Calculated properties

(101) face of alpha-cristobalite (SiO₂) bearing 4.9 fluorine atoms per square nanometer, Si atom (bonded to N and 3 C) of intact adsorbed SiMe3(NMe2), θ = 0.61 nm⁻² by HSE06 ΔSCF on r2SCAN+rVV10 geometries (remark: not checked against measurements) -> Si 2p3/2 core-level shift (CLS) referenced to Si with one N and 3 C neighbors in the free SiMe3(NMe2) molecule 1.34 eV
bare RuAl(110), Cl atom (bonded to Mo) of intact adsorbed MoOCl4, coverage 1.00 per nm² by PBEsol ΔSCF on r2SCAN+rVV10 geometries (remark: its lab check passed, but had no case like this; at best metastable, as a reacted form is lower; a charge-transfer final state, so the main line may lie higher) -> Fermi-referenced Cl 2p3/2 XPS binding energy calibrated to a single measured peak 197.87 eV
orthorhombic HfO₂ (Pca2₁), Re_{Hf} defect by DFT-HSE06 (remark: spin-orbit coupling matters here, and is left out; less sure for a partly filled d or f shell; a charge may not be stable; the host's gap may be too narrow) -> (-/2-) CTL above the VBM 4.92 eV, (-/2-) CTL below the CBM 1.16 eV, (2-/3-) CTL above the VBM 4.98 eV, (2-/3-) CTL below the CBM 1.10 eV
D019 Al3Y(0001) roughened by a half-monolayer strip of its own atoms between two straight steps, steps spaced roughly 10.9 Å apart, supercell area A = 137 Å² by r2SCAN + Boltzmann transport (remark: this method missed its lab check on pure metals) -> diffuse scattering fraction 1 - p (0 for specular scattering) 0.600, surface-scattering contribution to the resistivity–thickness product per surface, thick-film limit, averaged over current directions 35.98 μΩ cm nm, thickness times the resistivity added by one surface of a thick film, for [11-20] current running along the steps 34.24 μΩ cm nm, surface-induced resistivity increment times thickness, Δρs·d, per surface (thick film, transport along [1-100], perpendicular to the steps) 37.62 μΩ cm nm
clean Ru(0001), Si atom (in SiH; bonded to H, and to 3 Ru of the surface) of the adsorbed product of the step SiH3(NiPr2) → SiH3* + NiPr2*, θ = 0.99 nm⁻² by r2SCAN+rVV10 (remark: the product may have lower forms) -> d(Si–H) 1.49 Å, shortest adsorbate–surface Si–Ru distance 2.31 Å, longest Si–Ru bond length to the surface 2.40 Å, Δz above the uppermost heavy atom of the adsorbate-free surface 1.8 Å
L12 Au₃Cu by PBEsol + Boltzmann transport (remark: the same calculation in r2SCAN missed its lab check) -> electron mean free path at 295 K, ρλ/ρph 22.5 nm, current-weighted electron mean free path at 295 K 25.4 nm
Al(NMe2)3 adsorbed on bare Co(0001), associative (non-dissociative) adsorption at 0.68 nm⁻² by r2SCAN+rVV10 -> surface deformation energy 0.32 eV, molecular deformation energy on adsorption 1.62 eV, interaction energy between the distorted adsorbate and distorted surface -4.56 eV, Ec^nl contribution to E_ads -0.98 eV
a free-standing (101) film of 8 cation layers cut from polar orthorhombic (Pca21) Hf0.5Zr0.5O2, polar axis c, Hf and Zr in alternate planes, with 1 H2O taken up on each face and 1 × (H⁺ taken off on the positive face and H⁺ added on the negative face) per 37 Å² cell by r2SCAN+rVV10 (remark: not checked against measurements) -> bulk-normalized polar displacement at the slab center (component along the bulk polarization) 112 %, modulus of the in-plane polar displacement uIP (cations relative to anions, slab centre) 0.228 Å, polar shift of the cation sublattice against the anion sublattice at the slab center, toward the positive face 0.229 Å